Relaxed structures from a DFT study of a free-standing (-111) film of 6 cation layers cut from monoclinic (P21/c) ZrO2; bare, doped with 1 Ce for Zr per 44 Å² cell

They can include metastable forms, forms that only their symmetry keeps from distorting, and reference structures, such as a clean host or a free molecule. Many lattices were held, and may come from another functional. Learned potentials proposed many of the starting structures, and made any amorphous part.

A film (1 Ce, 48 O and 23 Zr atoms), relaxed in r2SCAN+rVV10:
72
Lattice="6.7597 0 0 3.2553 6.5656 0 0 0 32.4" pbc="T T F"
O 8.556 4.403 7.017
O 5.567 3.537 7.454
O 0.292 0.182 7.559
O 3.397 2.37 7.932
Zr 3.564 4.494 7.904
Zr 5.409 1.582 8.176
O 7.284 6.553 8.171
Zr 7.182 4.486 8.442
Zr 2.078 0.874 8.452
O 7.374 2.324 8.969
O 5.178 5.447 9.163
O 2.373 4.599 9.513
O 5.155 1.881 10.147
O 2.366 1.149 10.532
O 6.926 4.276 10.753
Zr 7.134 2.082 11.083
O 0.178 0.026 11.212
Zr 5.403 5.652 11.311
Zr 8.88 5.027 11.506
O 4.089 4.109 11.645
Zr 3.868 2.079 11.78
O 7.371 6.445 12.086
O 1.897 2.986 12.29
O 5.819 2.202 12.657
O 5.183 6.11 13.338
O 9.124 5.289 13.718
O 3.64 1.859 13.924
Zr 7.135 6.209 14.239
O 6.932 4.168 14.362
Zr 2.134 3.276 14.513
Zr 5.622 2.609 14.671
O 7.586 1.711 14.808
Zr 3.879 6.234 14.917
O 4.118 4.023 15.255
O 5.393 0.59 15.448
O 5.839 6.335 15.831
O 1.923 3.71 16.508
O 5.873 2.888 16.885
O 3.644 6.018 17.08
Zr 3.887 3.809 17.416
O 3.68 1.766 17.532
Zr 5.646 0.868 17.657
Zr 2.372 0.198 17.828
O 7.593 5.875 17.977
Zr 7.38 3.834 18.102
O 0.869 1.619 18.41
O 5.397 4.753 18.619
O 2.582 3.932 19.002
O 5.454 1.285 19.669
O 2.609 0.491 20.049
O 7.147 3.604 20.254
Zr 7.393 1.4 20.559
O 3.684 5.932 20.708
Zr 5.647 5.026 20.862
Zr 2.369 4.387 21.014
O 4.331 3.457 21.145
Zr 4.131 1.408 21.23
O 7.631 5.781 21.554
O 2.127 2.336 21.794
O 6.118 1.576 22.194
O 5.452 5.438 22.851
O 2.555 4.587 23.207
O 3.87 1.164 23.311
Zr 7.397 5.567 23.812
Zr 2.397 2.581 23.879
O 7.191 3.519 24.11
Zr 5.813 1.927 24.161
O 1.087 1.211 24.573
Ce 4.211 5.531 24.683
O 5.607 0.027 24.915
O 4.17 3.157 24.875
O 6.118 5.705 25.383

A film (1 Ce, 48 O and 23 Zr atoms), relaxed in r2SCAN+rVV10:
72
Lattice="6.7597 0 0 3.2553 6.5656 0 0 0 32.3" pbc="T T F"
O 8.546 4.449 6.977
O 5.557 3.588 7.415
O 0.283 0.235 7.518
O 3.387 2.429 7.913
Zr 3.553 4.551 7.865
O 4.012 0.04 8.109
Zr 5.397 1.636 8.136
Zr 2.068 0.923 8.414
Zr 7.172 4.541 8.402
O 7.364 2.375 8.932
O 5.168 5.498 9.125
O 2.356 4.675 9.471
O 5.148 1.908 10.11
O 2.356 1.191 10.496
O 6.916 4.323 10.714
Zr 7.124 2.127 11.044
O 0.172 0.075 11.2
Zr 5.393 5.696 11.277
Zr 8.871 5.069 11.47
O 4.074 4.149 11.582
Zr 3.859 2.123 11.744
O 7.363 6.486 12.058
O 1.887 3.029 12.252
O 5.805 2.271 12.617
O 5.178 6.11 13.31
O 9.114 5.315 13.688
O 3.632 1.893 13.885
Zr 7.124 6.238 14.209
O 6.926 4.204 14.372
Zr 2.124 3.305 14.479
Zr 5.614 2.634 14.639
O 7.569 1.734 14.731
Zr 3.871 6.263 14.89
O 4.112 4.048 15.234
O 5.383 0.618 15.418
O 5.822 6.407 15.798
O 1.923 3.666 16.483
O 5.867 2.887 16.863
O 3.638 6.034 17.048
Zr 3.878 3.818 17.389
Zr 5.636 0.873 17.64
O 3.681 1.783 17.576
Zr 2.367 0.205 17.81
O 7.57 5.871 17.885
Zr 7.379 3.839 18.072
O 0.858 1.617 18.412
O 5.391 4.757 18.596
O 2.562 4.019 18.954
O 5.452 1.165 19.673
O 2.608 0.453 20.045
O 7.15 3.586 20.22
Zr 7.385 1.374 20.558
Zr 5.642 4.986 20.828
O 3.701 5.92 20.808
O 4.302 3.405 20.996
Zr 2.357 4.362 20.991
Zr 4.151 1.369 21.252
O 7.579 5.739 21.607
O 2.144 2.312 21.785
O 6.087 1.649 22.163
O 5.446 5.092 22.877
O 2.585 4.546 23.119
O 3.866 1.089 23.401
Zr 2.42 2.58 23.874
Zr 7.343 5.502 23.911
O 1.131 0.982 24.227
Ce 5.859 1.904 24.351
Zr 4.176 5.448 24.433
O 7.41 3.483 24.479
O 4.031 3.313 24.934
O 8.977 6.335 24.969
O 5.941 5.624 25.323

A film (1 Ce, 48 O and 23 Zr atoms), relaxed in r2SCAN+rVV10:
72
Lattice="6.7597 0 0 3.2553 6.5656 0 0 0 32.3" pbc="T T F"
O 8.547 4.423 6.985
O 5.56 3.556 7.423
O 0.285 0.201 7.525
O 3.389 2.387 7.894
Zr 3.557 4.513 7.871
O 4.023 0.005 8.148
Zr 5.401 1.601 8.144
Zr 2.071 0.893 8.42
Zr 7.175 4.503 8.412
O 7.367 2.342 8.936
O 5.168 5.466 9.131
O 2.367 4.614 9.482
O 5.147 1.902 10.114
O 2.358 1.168 10.5
O 6.919 4.297 10.72
Zr 7.127 2.102 11.051
O 0.169 0.047 11.18
Zr 5.395 5.671 11.279
Zr 8.873 5.048 11.474
O 4.08 4.13 11.613
Zr 3.859 2.099 11.746
O 7.363 6.465 12.055
O 1.888 3.007 12.256
O 5.81 2.227 12.623
O 5.174 6.124 13.307
O 9.114 5.308 13.686
O 3.632 1.881 13.89
Zr 7.124 6.229 14.209
O 6.921 4.191 14.342
Zr 2.124 3.296 14.477
Zr 5.612 2.627 14.639
O 7.572 1.731 14.759
Zr 3.87 6.256 14.887
O 4.109 4.043 15.227
O 5.382 0.61 15.418
O 5.824 6.375 15.8
O 1.915 3.7 16.474
O 5.863 2.895 16.857
O 3.635 6.038 17.049
Zr 3.874 3.825 17.384
O 3.672 1.786 17.539
Zr 5.633 0.88 17.634
Zr 2.362 0.214 17.806
O 7.57 5.884 17.912
Zr 7.374 3.847 18.065
O 0.853 1.628 18.401
O 5.386 4.765 18.591
O 2.561 3.998 18.952
O 5.44 1.214 19.661
O 2.602 0.477 20.036
O 7.143 3.604 20.217
Zr 7.378 1.396 20.55
Zr 5.634 5.007 20.815
O 3.685 5.937 20.76
O 4.3 3.429 21.018
Zr 2.349 4.384 20.984
Zr 4.144 1.39 21.243
O 7.572 5.761 21.593
O 2.134 2.331 21.779
O 6.085 1.645 22.16
O 5.422 5.17 22.858
O 2.578 4.577 23.109
O 3.855 1.117 23.394
Zr 2.41 2.605 23.864
Zr 7.329 5.532 23.895
O 1.126 1.017 24.265
Ce 5.846 1.927 24.349
O 7.384 3.51 24.425
Zr 4.164 5.478 24.427
O 4.019 3.342 24.924
O 8.96 6.361 24.961
O 5.933 5.633 25.315

A film (1 Ce, 48 O and 23 Zr atoms), relaxed in r2SCAN+rVV10:
72
Lattice="6.7597 0 0 3.2553 6.5656 0 0 0 32.4" pbc="T T F"
O 8.563 4.4 7.003
O 5.576 3.531 7.438
O 0.302 0.171 7.541
O 3.406 2.357 7.899
Zr 3.572 4.486 7.888
Zr 5.418 1.575 8.157
O 7.297 6.544 8.172
Zr 2.087 0.865 8.436
Zr 7.19 4.477 8.429
O 7.383 2.314 8.949
O 5.185 5.438 9.148
O 2.386 4.576 9.501
O 5.162 1.884 10.127
O 2.375 1.144 10.514
O 6.934 4.269 10.736
Zr 7.144 2.076 11.063
O 0.185 0.019 11.183
Zr 5.411 5.647 11.297
Zr 8.888 5.024 11.49
O 4.101 4.105 11.643
Zr 3.878 2.073 11.76
O 7.377 6.439 12.067
O 1.906 2.98 12.27
O 5.83 2.184 12.639
O 5.187 6.122 13.323
O 9.129 5.291 13.698
O 3.65 1.854 13.906
Zr 7.14 6.206 14.228
O 6.933 4.163 14.324
Zr 2.141 3.274 14.481
Zr 5.63 2.602 14.651
O 7.595 1.712 14.798
Zr 3.884 6.235 14.904
O 4.127 4.024 15.226
O 5.4 0.586 15.437
O 5.847 6.32 15.826
O 1.922 3.734 16.463
O 5.877 2.892 16.865
O 3.646 6.028 17.069
Zr 3.896 3.82 17.379
O 3.693 1.767 17.49
Zr 5.645 0.872 17.663
Zr 2.374 0.217 17.824
O 7.601 5.878 17.991
Zr 7.381 3.838 18.054
O 0.857 1.632 18.4
O 5.401 4.77 18.603
O 2.576 3.88 18.928
O 5.451 1.239 19.703
O 2.663 0.56 20.018
O 7.094 3.6 20.22
Zr 7.411 1.463 20.559
O 3.793 6.001 20.594
Zr 5.668 5.067 20.838
Ce 2.38 4.467 21.051
O 4.412 3.451 21.157
Zr 4.14 1.414 21.292
O 7.482 5.824 21.683
O 2.139 2.277 21.883
O 6.124 1.53 22.224
O 5.302 5.474 22.872
O 2.536 4.611 23.316
O 3.884 1.175 23.428
Zr 2.397 2.591 23.961
Zr 7.287 5.578 23.973
O 7.179 3.497 24.141
Zr 5.824 1.903 24.204
O 1.082 1.131 24.539
Zr 4.16 5.561 24.506
O 4.189 3.296 24.843
O 8.914 6.527 24.952
O 5.935 5.631 25.397

A film (1 Ce, 48 O and 23 Zr atoms), relaxed in r2SCAN+rVV10:
72
Lattice="6.7597 0 0 3.2553 6.5656 0 0 0 32.4" pbc="T T F"
O 8.567 4.389 7.015
O 5.581 3.519 7.451
O 0.305 0.161 7.556
O 3.41 2.345 7.913
Zr 3.577 4.474 7.9
Zr 5.424 1.564 8.173
O 7.302 6.533 8.189
Zr 2.092 0.856 8.45
Zr 7.195 4.465 8.442
O 7.388 2.304 8.964
O 5.19 5.427 9.16
O 2.391 4.562 9.513
O 5.167 1.875 10.142
O 2.379 1.134 10.528
O 6.94 4.257 10.749
Zr 7.149 2.064 11.08
O 0.189 0.006 11.195
Zr 5.417 5.635 11.303
Zr 8.894 5.008 11.502
O 4.107 4.094 11.655
Zr 3.881 2.064 11.776
O 7.384 6.428 12.075
O 1.911 2.968 12.289
O 5.835 2.171 12.656
O 5.194 6.113 13.327
O 9.136 5.278 13.709
O 3.652 1.845 13.92
Zr 7.149 6.197 14.228
O 6.942 4.152 14.33
Zr 2.144 3.263 14.511
Zr 5.631 2.605 14.667
O 7.602 1.701 14.829
Zr 3.894 6.216 14.905
O 4.122 4.012 15.246
O 5.407 0.579 15.436
O 5.858 6.294 15.822
O 1.925 3.742 16.503
O 5.878 2.894 16.871
O 3.654 6.012 17.07
Zr 3.88 3.801 17.427
O 3.686 1.755 17.496
Zr 5.669 0.869 17.621
Zr 2.373 0.196 17.81
O 7.608 5.89 18.029
Zr 7.384 3.837 18.101
O 0.898 1.635 18.371
O 5.388 4.745 18.617
O 2.587 3.892 19.025
O 5.517 1.399 19.605
O 2.509 0.449 20.014
O 7.131 3.623 20.245
Zr 7.413 1.434 20.554
O 3.581 5.985 20.719
Zr 5.591 5.031 20.851
Zr 2.318 4.405 21.063
O 4.285 3.557 21.203
Ce 4.149 1.379 21.264
O 7.529 5.697 21.658
O 2.066 2.37 21.867
O 6.174 1.658 22.268
O 5.353 5.519 22.858
O 2.553 4.621 23.216
O 3.884 1.172 23.514
Zr 2.4 2.638 23.952
Zr 7.303 5.576 23.983
Zr 5.852 1.914 24.247
O 7.22 3.517 24.274
O 1.093 1.139 24.496
Zr 4.164 5.57 24.474
O 4.19 3.347 24.831
O 8.946 6.512 24.951
O 5.928 5.651 25.385

A film (1 Ce, 48 O and 23 Zr atoms), relaxed in r2SCAN+rVV10:
72
Lattice="6.7597 0 0 3.2553 6.5656 0 0 0 32.3" pbc="T T F"
O 8.563 4.401 6.987
O 5.577 3.529 7.421
O 0.302 0.17 7.527
O 3.407 2.352 7.875
Zr 3.573 4.482 7.87
Zr 5.421 1.572 8.14
O 7.301 6.542 8.167
Zr 2.089 0.865 8.421
Zr 7.191 4.474 8.414
O 7.384 2.313 8.932
O 5.185 5.436 9.13
O 2.389 4.566 9.484
O 5.163 1.888 10.109
O 2.375 1.145 10.498
O 6.935 4.268 10.719
Zr 7.144 2.075 11.047
O 0.184 0.018 11.161
Zr 5.412 5.645 11.276
Zr 8.889 5.021 11.471
O 4.101 4.106 11.627
Zr 3.878 2.074 11.743
O 7.378 6.439 12.045
O 1.906 2.98 12.255
O 5.831 2.184 12.623
O 5.187 6.126 13.299
O 9.128 5.294 13.677
O 3.649 1.855 13.886
Zr 7.141 6.209 14.2
O 6.937 4.166 14.302
Zr 2.143 3.274 14.469
Zr 5.627 2.615 14.634
O 7.596 1.716 14.791
Zr 3.883 6.231 14.881
O 4.12 4.025 15.207
O 5.401 0.592 15.411
O 5.842 6.312 15.793
O 1.929 3.75 16.459
O 5.865 2.913 16.841
O 3.644 6.011 17.047
O 3.672 1.768 17.437
Zr 3.887 3.82 17.39
Zr 5.638 0.885 17.602
Zr 2.377 0.206 17.78
O 7.603 5.886 17.92
Zr 7.399 3.856 18.037
O 0.853 1.635 18.294
O 5.409 4.758 18.588
O 2.587 3.872 18.984
O 5.352 1.292 19.633
O 2.675 0.476 20.008
O 7.183 3.706 20.218
Ce 7.367 1.436 20.58
O 3.681 5.855 20.577
Zr 5.655 5.034 20.813
Zr 2.378 4.406 21.029
O 4.377 3.457 21.144
Zr 4.098 1.407 21.288
O 7.606 5.79 21.627
O 2.216 2.396 21.865
O 6.022 1.56 22.291
O 5.344 5.586 22.791
O 2.597 4.646 23.196
O 3.847 1.191 23.441
Zr 2.417 2.658 23.942
Zr 7.332 5.605 23.891
O 7.196 3.533 24.094
Zr 5.806 1.944 24.248
Zr 4.185 5.624 24.433
O 1.083 1.182 24.515
O 4.196 3.346 24.835
O 8.93 6.538 24.921
O 5.952 5.652 25.313

A film (1 Ce, 48 O and 23 Zr atoms), relaxed in r2SCAN+rVV10:
72
Lattice="6.7597 0 0 3.2553 6.5656 0 0 0 32.4" pbc="T T F"
O 8.582 4.405 7.009
O 5.593 3.54 7.435
O 0.324 0.168 7.534
O 3.422 2.358 7.888
Zr 3.59 4.487 7.895
Zr 5.435 1.578 8.138
O 7.312 6.546 8.157
Zr 2.106 0.862 8.425
Zr 7.207 4.481 8.432
O 7.402 2.317 8.934
O 5.205 5.441 9.155
O 2.406 4.576 9.512
O 5.175 1.886 10.099
O 2.392 1.149 10.506
O 6.95 4.276 10.738
Zr 7.168 2.084 11.043
O 0.215 0.019 11.181
Zr 5.427 5.651 11.31
Zr 8.905 5.033 11.504
Zr 3.888 2.077 11.733
O 4.125 4.105 11.658
O 7.382 6.448 12.075
O 1.921 2.994 12.275
O 5.837 2.146 12.579
O 5.208 6.064 13.366
O 9.192 5.34 13.692
O 3.611 1.85 13.894
Zr 7.165 6.261 14.244
O 7.064 4.224 14.282
Zr 2.188 3.315 14.521
Ce 5.665 2.67 14.703
O 0.936 1.7 14.838
Zr 3.91 6.235 14.959
O 4.029 4.082 15.352
O 5.416 0.526 15.523
O 5.875 6.274 15.875
O 1.874 3.702 16.56
O 5.836 2.898 17.029
O 3.657 6.035 17.151
Zr 3.839 3.819 17.51
O 3.661 1.761 17.555
Zr 5.633 0.859 17.742
Zr 2.363 0.202 17.881
O 7.581 5.88 18.079
Zr 7.368 3.838 18.176
O 0.854 1.62 18.486
O 5.375 4.768 18.7
O 2.561 3.921 19.079
O 5.426 1.293 19.75
O 2.593 0.504 20.113
O 7.133 3.606 20.332
Zr 7.382 1.406 20.627
O 3.647 5.941 20.753
Zr 5.621 5.028 20.898
Zr 2.337 4.402 21.111
O 4.31 3.463 21.208
Zr 4.113 1.407 21.325
O 7.574 5.778 21.658
O 2.122 2.335 21.879
O 6.093 1.596 22.263
O 5.362 5.473 22.892
O 2.564 4.607 23.245
O 3.872 1.166 23.442
Zr 2.407 2.611 23.958
Zr 7.318 5.571 23.965
Zr 5.836 1.906 24.232
O 7.213 3.502 24.22
O 1.089 1.123 24.495
Zr 4.178 5.561 24.504
O 4.193 3.308 24.849
O 8.934 6.515 24.953
O 5.946 5.646 25.391

A film (1 Ce, 48 O and 23 Zr atoms), relaxed in r2SCAN+rVV10:
72
Lattice="6.7597 0 0 3.2553 6.5656 0 0 0 32.4" pbc="T T F"
O 8.554 4.399 7.015
O 5.567 3.529 7.45
O 0.293 0.17 7.555
O 3.397 2.354 7.909
Zr 3.563 4.483 7.9
Zr 5.41 1.573 8.17
O 7.29 6.542 8.191
Zr 2.079 0.864 8.449
Zr 7.181 4.474 8.442
O 7.374 2.313 8.961
O 5.177 5.436 9.16
O 2.378 4.571 9.513
O 5.153 1.886 10.14
O 2.364 1.146 10.527
O 6.926 4.265 10.747
Zr 7.134 2.075 11.076
O 0.177 0.018 11.192
Zr 5.405 5.644 11.305
Zr 8.879 5.025 11.5
O 4.093 4.105 11.659
Zr 3.867 2.07 11.776
O 7.368 6.437 12.072
O 1.898 2.981 12.286
O 5.817 2.177 12.653
O 5.185 6.134 13.328
O 9.11 5.302 13.706
O 3.635 1.838 13.922
Zr 7.134 6.207 14.245
O 6.919 4.159 14.318
Zr 2.122 3.279 14.485
Zr 5.622 2.598 14.662
O 7.591 1.708 14.78
Zr 3.886 6.241 14.894
O 4.099 4.025 15.173
O 5.398 0.581 15.453
O 5.843 6.274 15.851
O 8.589 3.691 16.499
O 5.923 2.856 16.886
O 3.672 6.102 17.074
O 3.69 1.67 17.484
Ce 3.846 3.831 17.477
Zr 5.655 0.86 17.686
Zr 2.386 0.201 17.86
O 7.639 5.848 18.021
Zr 7.342 3.816 18.161
O 0.857 1.612 18.477
O 5.469 4.806 18.716
O 2.477 3.824 19.129
O 5.406 1.346 19.703
O 2.59 0.519 20.105
O 7.09 3.604 20.359
Zr 7.37 1.415 20.609
O 3.621 5.938 20.681
Zr 5.611 5.045 20.907
Zr 2.306 4.414 21.124
O 4.297 3.485 21.222
Zr 4.105 1.428 21.301
O 7.556 5.797 21.656
O 2.107 2.342 21.876
O 6.081 1.569 22.247
O 5.326 5.539 22.884
O 2.548 4.629 23.247
O 3.858 1.189 23.432
Zr 2.389 2.625 23.947
Zr 7.296 5.599 23.957
Zr 5.814 1.927 24.214
O 7.178 3.524 24.15
O 1.069 1.158 24.526
Zr 4.155 5.585 24.505
O 4.177 3.329 24.837
O 8.913 6.535 24.946
O 5.929 5.656 25.385
